Relaxed structures from a DFT study of the ligand transfer F* + AlCl(CH3)2 → CH3* + AlFCl(CH3), which hands CH3 to a top Zn atom (originally bonded to 4 F and 1 O) on fluorinated wurtzite ZnO(10-10), with 11.9 F per nm²

They can include metastable forms and reference structures, such as a clean host or a free molecule. Learned potentials proposed many of the starting structures, and made any amorphous part.

A slab (AlC2ClF32H6O48Zn64), relaxed in r2SCAN+rVV10 with the first 72 atoms held:
154
Lattice="12.232 0 0 -5.4269 10.9622 0 0 0 30" pbc="T T F"
F 7.604 2.604 6
F 3.189 5.344 6
F -1.225 8.085 6
F 6.592 10.825 6
F 5.708 0.108 6.566
F 1.293 2.848 6.566
F 9.11 5.589 6.566
F 4.696 8.329 6.566
Zn 0.763 1.065 7.164
Zn 8.58 3.806 7.164
Zn 4.166 6.546 7.164
Zn -0.249 9.287 7.164
Zn 6.806 1.475 7.353
Zn 2.391 4.216 7.353
Zn -2.023 6.957 7.353
Zn 5.794 9.697 7.353
O 2.419 0.333 7.753
O 10.237 3.073 7.753
O 5.822 5.814 7.753
O 1.407 8.554 7.753
F 8.484 0.379 7.923
F 4.069 3.119 7.923
F -0.345 5.86 7.923
F 7.472 8.6 7.923
O 11.643 0.29 8.563
Zn 10.093 1.431 8.645
O 7.228 3.031 8.563
Zn 5.678 4.171 8.645
O 2.813 5.771 8.563
Zn 1.264 6.912 8.645
O -1.601 8.512 8.563
Zn -3.151 9.652 8.645
Zn 3.641 1.34 8.679
Zn -0.774 4.081 8.679
Zn 7.043 6.822 8.679
Zn 2.629 9.562 8.679
F 5.519 0.695 8.988
F 1.105 3.436 8.988
F 8.922 6.176 8.988
F 4.507 8.917 8.988
Zn 12.2 0.006 10.413
Zn 7.785 2.747 10.413
Zn 3.371 5.487 10.413
Zn -1.044 8.228 10.413
O 9.46 1.704 10.505
O 5.045 4.444 10.505
O 0.63 7.185 10.505
O -3.784 9.925 10.505
O 3.331 1.725 10.573
O -1.083 4.466 10.573
O 6.734 7.206 10.573
O 2.319 9.947 10.573
Zn 6.114 0.017 10.766
Zn 1.699 2.757 10.766
Zn -2.716 5.498 10.766
Zn 5.102 8.238 10.766
Zn 9.171 0.023 11.44
Zn 10.832 2.724 11.447
Zn 4.756 2.763 11.44
Zn 0.342 5.504 11.44
Zn 6.417 5.465 11.447
Zn -4.073 8.244 11.44
Zn 2.002 8.205 11.447
Zn -2.412 10.946 11.447
O 0.27 1.677 11.48
O 6.446 1.766 11.519
O 8.087 4.417 11.48
O 2.031 4.507 11.519
O -2.384 7.247 11.519
O 3.673 7.158 11.48
O -0.742 9.898 11.48
O 5.433 9.988 11.519
O 8.623 0.358 13.308
O 10.291 3.031 13.324
O 4.232 3.12 13.311
Zn 8.617 4.07 13.334
O 5.876 5.768 13.308
O 1.46 8.502 13.337
O 7.629 8.555 13.285
Zn -0.203 9.568 13.347
O 2.482 0.272 13.359
Zn 0.81 1.34 13.354
Zn 6.979 1.428 13.373
Zn 2.582 4.189 13.378
O -0.176 5.839 13.363
Zn 4.226 6.836 13.352
Zn -1.833 6.914 13.375
Zn 6.012 9.659 13.38
Zn 2.923 9.559 14.05
Zn 3.873 1.395 14.096
Zn -0.503 4.076 14.088
Zn 7.291 6.847 14.091
O 5.537 0.367 14.212
O 1.171 3.094 14.216
O 8.967 5.825 14.19
O 4.587 8.581 14.222
O 11.685 0.364 14.332
O 7.241 3.103 14.317
O 2.867 5.85 14.343
Zn 9.997 1.337 14.353
Zn 5.554 4.135 14.399
Zn 1.18 6.849 14.431
O -1.539 8.576 14.36
Zn -3.269 9.544 14.406
F 3.387 2.027 15.933
F 6.464 6.974 15.886
F 2.184 9.97 15.853
F -1.279 4.307 15.957
Zn 5.845 0.041 16.077
Zn 1.552 2.781 16.123
Zn 9.226 5.45 16.059
Zn 4.962 8.281 16.129
O -4.201 9.524 16.063
Zn 0.171 0.085 16.225
O 9.351 1.644 16.165
Zn 7.856 2.87 16.166
O 5.057 4.46 16.247
Zn 3.547 5.664 16.212
Zn -0.965 8.333 16.232
O 0.64 7.183 16.318
F -2.545 7.223 16.742
F 6.326 1.766 16.907
F 1.988 4.546 16.876
F 5.238 10.064 16.93
O 0.228 1.799 16.959
O 3.606 7.358 17.014
O 8.102 4.461 17.122
O -0.557 9.899 17.173
Zn 10.768 2.55 17.301
Zn 2.018 8.326 17.385
Zn 9.098 0.268 17.541
Zn 4.745 3.013 17.525
Zn 0.233 5.777 17.515
Zn 6.481 5.398 17.559
Zn -3.973 8.472 17.621
F 7.162 7.101 18.336
F 2.544 9.977 18.342
F 3.908 1.623 18.505
H -1.686 4.484 18.577
Zn -1.528 10.639 18.624
F 9.899 1.571 18.738
H -0.097 3.608 18.77
F 5.496 4.276 18.808
C -0.606 4.581 18.775
F -3.272 9.858 18.768
F 1.165 7.647 19.115
F -1.44 7.722 19.056
H -0.553 4.929 19.807
Al -0.19 7.973 20.166
Cl -0.282 10.176 20.513
H 0.299 6.003 21.73
C -0.097 7.016 21.836
H -1.08 6.935 22.306
H 0.553 7.538 22.544

A slab (AlC2ClF32H6O48Zn64), relaxed in r2SCAN+rVV10 with the first 72 atoms held:
154
Lattice="12.232 0 0 -5.4269 10.9622 0 0 0 30" pbc="T T F"
F 7.604 2.604 6
F 3.189 5.344 6
F -1.225 8.085 6
F 6.592 10.825 6
F 5.708 0.108 6.566
F 1.293 2.848 6.566
F 9.11 5.589 6.566
F 4.696 8.329 6.566
Zn 0.763 1.065 7.164
Zn 8.58 3.806 7.164
Zn 4.166 6.546 7.164
Zn -0.249 9.287 7.164
Zn 6.806 1.475 7.353
Zn 2.391 4.216 7.353
Zn -2.023 6.957 7.353
Zn 5.794 9.697 7.353
O 2.419 0.333 7.753
O 10.237 3.073 7.753
O 5.822 5.814 7.753
O 1.407 8.554 7.753
F 8.484 0.379 7.923
F 4.069 3.119 7.923
F -0.345 5.86 7.923
F 7.472 8.6 7.923
O 11.643 0.29 8.563
Zn 10.093 1.431 8.645
O 7.228 3.031 8.563
Zn 5.678 4.171 8.645
O 2.813 5.771 8.563
Zn 1.264 6.912 8.645
O -1.601 8.512 8.563
Zn -3.151 9.652 8.645
Zn 3.641 1.34 8.679
Zn -0.774 4.081 8.679
Zn 7.043 6.822 8.679
Zn 2.629 9.562 8.679
F 5.519 0.695 8.988
F 1.105 3.436 8.988
F 8.922 6.176 8.988
F 4.507 8.917 8.988
Zn 12.2 0.006 10.413
Zn 7.785 2.747 10.413
Zn 3.371 5.487 10.413
Zn -1.044 8.228 10.413
O 9.46 1.704 10.505
O 5.045 4.444 10.505
O 0.63 7.185 10.505
O -3.784 9.925 10.505
O 3.331 1.725 10.573
O -1.083 4.466 10.573
O 6.734 7.206 10.573
O 2.319 9.947 10.573
Zn 6.114 0.017 10.766
Zn 1.699 2.757 10.766
Zn -2.716 5.498 10.766
Zn 5.102 8.238 10.766
Zn 9.171 0.023 11.44
Zn 10.832 2.724 11.447
Zn 4.756 2.763 11.44
Zn 0.342 5.504 11.44
Zn 6.417 5.465 11.447
Zn -4.073 8.244 11.44
Zn 2.002 8.205 11.447
Zn -2.412 10.946 11.447
O 0.27 1.677 11.48
O 6.446 1.766 11.519
O 8.087 4.417 11.48
O 2.031 4.507 11.519
O -2.384 7.247 11.519
O 3.673 7.158 11.48
O -0.742 9.898 11.48
O 5.433 9.988 11.519
O 8.629 0.357 13.316
O 10.293 3.023 13.329
O 4.231 3.119 13.313
Zn 8.62 4.068 13.336
O 5.877 5.771 13.302
O 1.462 8.51 13.333
O 7.62 8.555 13.282
Zn -0.196 9.581 13.338
O 2.477 0.267 13.361
Zn 0.805 1.332 13.358
Zn 6.987 1.434 13.372
Zn 2.584 4.192 13.377
O -0.178 5.832 13.362
Zn 4.233 6.847 13.354
Zn -1.834 6.907 13.369
Zn 6.002 9.657 13.387
Zn 3.866 1.393 14.095
Zn -0.498 4.068 14.09
Zn 7.294 6.848 14.092
Zn 2.918 9.564 14.065
O 5.539 0.378 14.204
O 1.178 3.089 14.214
O 8.969 5.824 14.191
O 4.579 8.585 14.246
O 7.243 3.105 14.323
O 2.868 5.858 14.334
O -1.545 8.584 14.318
O 11.695 0.353 14.354
Zn 10.009 1.329 14.368
Zn 5.556 4.14 14.393
Zn 1.181 6.85 14.409
Zn -3.281 9.538 14.413
F 6.417 6.945 15.861
F 2.125 9.954 15.863
F 3.392 1.981 15.954
F -1.271 4.303 15.964
Zn 5.823 0.076 16.077
Zn 1.565 2.773 16.118
Zn 9.242 5.466 16.065
O -4.195 9.46 16.081
O 9.344 1.647 16.175
Zn 7.859 2.887 16.175
O 5.047 4.483 16.231
Zn 3.538 5.686 16.204
Zn 4.967 8.286 16.161
Zn -0.948 8.372 16.167
Zn 0.211 0.045 16.256
O 0.63 7.2 16.288
F -2.48 7.227 16.729
O 0.245 1.78 16.949
F 6.317 1.785 16.928
F 1.99 4.547 16.851
F 5.231 10.073 16.947
O 3.582 7.372 17.032
O 8.093 4.491 17.113
O -0.703 9.973 17.108
Zn 10.792 2.532 17.296
Zn 1.997 8.342 17.378
Zn 4.767 3.086 17.535
Zn 6.49 5.464 17.538
Zn 0.225 5.794 17.487
Zn 9.102 0.28 17.563
Zn -3.88 8.518 17.728
F 7.089 7.195 18.292
F 2.527 9.994 18.348
Zn -1.707 10.833 18.457
F 3.892 1.773 18.575
H -1.617 4.46 18.628
F 9.903 1.593 18.745
F -3.481 10.199 18.669
H -0.003 3.62 18.75
F 5.518 4.357 18.806
C -0.532 4.582 18.778
F 0.75 7.905 18.962
Cl -2.248 7.552 19.649
H -0.44 4.945 19.803
F -0.612 10.111 19.985
Al -0.326 8.43 20.238
C 0.338 7.955 21.979
H 0.504 6.879 22.075
H 1.292 8.448 22.184
H -0.357 8.246 22.769

A slab (CF31H3O48Zn64), relaxed in r2SCAN+rVV10 with the first 72 atoms held:
147
Lattice="12.232 0 0 -5.4269 10.9622 0 0 0 30" pbc="T T F"
F 7.604 2.604 6
F 3.189 5.344 6
F -1.225 8.085 6
F 6.592 10.825 6
F 5.708 0.108 6.566
F 1.293 2.848 6.566
F 9.11 5.589 6.566
F 4.696 8.329 6.566
Zn 0.763 1.065 7.164
Zn 8.58 3.806 7.164
Zn 4.166 6.546 7.164
Zn -0.249 9.287 7.164
Zn 6.806 1.475 7.353
Zn 2.391 4.216 7.353
Zn -2.023 6.957 7.353
Zn 5.794 9.697 7.353
O 2.419 0.333 7.753
O 10.237 3.073 7.753
O 5.822 5.814 7.753
O 1.407 8.554 7.753
F 8.484 0.379 7.923
F 4.069 3.119 7.923
F -0.345 5.86 7.923
F 7.472 8.6 7.923
O 11.643 0.29 8.563
Zn 10.093 1.431 8.645
O 7.228 3.031 8.563
Zn 5.678 4.171 8.645
O 2.813 5.771 8.563
Zn 1.264 6.912 8.645
O -1.601 8.512 8.563
Zn -3.151 9.652 8.645
Zn 3.641 1.34 8.679
Zn -0.774 4.081 8.679
Zn 7.043 6.822 8.679
Zn 2.629 9.562 8.679
F 5.519 0.695 8.988
F 1.105 3.436 8.988
F 8.922 6.176 8.988
F 4.507 8.917 8.988
Zn 12.2 0.006 10.413
Zn 7.785 2.747 10.413
Zn 3.371 5.487 10.413
Zn -1.044 8.228 10.413
O 9.46 1.704 10.505
O 5.045 4.444 10.505
O 0.63 7.185 10.505
O -3.784 9.925 10.505
O 3.331 1.725 10.573
O -1.083 4.466 10.573
O 6.734 7.206 10.573
O 2.319 9.947 10.573
Zn 6.114 0.017 10.766
Zn 1.699 2.757 10.766
Zn -2.716 5.498 10.766
Zn 5.102 8.238 10.766
Zn 9.171 0.023 11.44
Zn 10.832 2.724 11.447
Zn 4.756 2.763 11.44
Zn 0.342 5.504 11.44
Zn 6.417 5.465 11.447
Zn -4.073 8.244 11.44
Zn 2.002 8.205 11.447
Zn -2.412 10.946 11.447
O 0.27 1.677 11.48
O 6.446 1.766 11.519
O 8.087 4.417 11.48
O 2.031 4.507 11.519
O -2.384 7.247 11.519
O 3.673 7.158 11.48
O -0.742 9.898 11.48
O 5.433 9.988 11.519
O 2.489 0.305 13.342
O 8.633 0.356 13.307
O 10.278 3.009 13.313
O 4.25 3.142 13.304
Zn 8.617 4.063 13.343
O 5.894 5.793 13.34
Zn 4.203 6.819 13.349
O 1.456 8.481 13.339
O 7.675 8.621 13.309
Zn -0.206 9.546 13.347
Zn 0.81 1.35 13.354
Zn 6.981 1.414 13.375
Zn 2.571 4.167 13.378
O -0.179 5.831 13.351
Zn -1.831 6.898 13.373
Zn 6.001 9.646 13.365
Zn 7.336 6.866 14.037
Zn 3.918 1.391 14.052
Zn -0.535 4.083 14.09
Zn 2.889 9.567 14.056
O 5.551 0.341 14.211
O 1.141 3.102 14.216
O 8.969 5.816 14.214
O 4.562 8.58 14.187
O 11.687 0.346 14.331
O 7.246 3.088 14.323
O 2.862 5.825 14.344
O -1.554 8.555 14.346
Zn 9.988 1.341 14.371
Zn 5.571 4.13 14.417
Zn -3.226 9.601 14.427
Zn 1.167 6.826 14.456
F 3.338 2.088 15.826
F 6.78 7.565 15.823
F -1.375 4.226 15.898
F 2.223 10.047 15.863
Zn 1.476 2.83 16.132
Zn 9.23 5.435 16.099
Zn 4.914 8.253 16.076
Zn 0.423 10.924 16.102
Zn 0.131 0.121 16.183
O 9.355 1.599 16.196
Zn 7.846 2.806 16.178
Zn 3.512 5.601 16.211
Zn -0.911 8.275 16.202
O 5.052 4.429 16.27
O 0.636 7.135 16.311
O -3.783 9.907 16.272
F -2.557 7.21 16.844
F 6.246 1.742 16.87
F 5.326 10.013 16.895
O 0.215 1.804 17
F 2 4.517 16.958
O 3.682 7.281 17.02
O 8.065 4.421 17.109
O -0.777 9.928 17.075
Zn 10.742 2.523 17.397
Zn 9.1 0.165 17.515
Zn 4.578 2.865 17.455
Zn 8.026 8.328 17.457
Zn 2.074 8.113 17.579
Zn 6.397 5.161 17.674
Zn -2.425 10.659 17.674
Zn 0.244 5.834 17.761
F 6.947 6.943 18.248
F 3.475 1.496 18.253
H -1.858 4.371 18.338
F 2.587 9.845 18.339
C -0.826 4.512 18.71
F 9.916 1.399 18.759
H -0.243 3.58 18.764
F 5.407 3.953 18.825
F -3.401 9.438 18.822
F 1.188 7.094 18.92
H -0.969 4.804 19.753
